{"compound": "tetragonal Ba₃SnO₅", "space_group": "I4/mcm", "system": "positive charge carriers (holes)", "method": "HSE06 with spin–orbit coupling", "Seebeck coefficient at 300 K and a carrier concentration of 1e+18 cm⁻³ [μV/K]": 735, "Seebeck coefficient at 300 K and a carrier concentration of 1e+19 cm⁻³ [μV/K]": 537, "Seebeck coefficient at 300 K and a carrier concentration of 1e+20 cm⁻³ [μV/K]": 340, "Seebeck coefficient at 300 K and a carrier concentration of 1e+21 cm⁻³ [μV/K]": 154}
{"compound": "orthorhombic PbGaO(BO₃)", "space_group": "Pnma", "method": "DFT-r2SCAN", "vibrational Helmholtz energy A_vib at 50 K [meV per atom]": 84, "vibrational Helmholtz energy A_vib at 100 K [meV per atom]": 82, "vibrational Helmholtz energy A_vib at 200 K [meV per atom]": 73, "vibrational Helmholtz energy A_vib at 298 K [meV per atom]": 56, "vibrational Helmholtz energy A_vib at 600 K [meV per atom]": -27, "vibrational Helmholtz energy A_vib at 1000 K [meV per atom]": -189}
{"compound": "A15 W₃Si", "space_group": "Pm-3n", "method": "PBEsol with spin–orbit coupling", "ΔSC [meV]": 0.13, "London magnetic penetration depth [nm]": 42, "coherence length ξ [nm]": 740, "Sommerfeld constant γ including the electron-phonon factor (1 + λ) [mJ/(K² mol of formula units)]": 5.5, "Fermi-level density of states g(EF) summed over spin [per eV per atom]": 0.40, "plasma frequency ωp [eV]": 5.7}
{"compound": "CdGaON", "space_group": "Pca21", "method": "DFT-r2SCAN", "frequency of the most intense Raman mode [cm⁻¹]": 570, "area % of the strongest Raman peak": 32, "differential Raman cross section per unit volume of the strongest line [×10⁻⁹ per cm per sr]": 970, "Raman scattering efficiency integrated over the whole spectrum [×10⁻⁹ per cm per sr]": 3000, "mean ε∞": 5.70}